- potassium tetrachloroplatinate(II) [P4/mmm, No. 123], Sb atom occupying a Pt lattice site, 16.7% Sb substitution: DFT (PBE) (remark: doubtful) cell spin magnetic moment 1.013 μ_B, maximum site-projected spin moment 0.325 μ_B
- Cu<sub>2</sub>ZnO<sub>4</sub> [Fddd, No. 70], neutral Cu antisite on the Zn site, 28-atom supercell: DFT (PBE) cell spin magnetic moment 1 μ_B, maximum site-projected spin moment 0.408 μ_B